{"formula": "NbPdB(102)", "sg": "Pnma, #62", "xc": "r²SCAN", "surface energy per unit area [J m⁻²]": 2.53}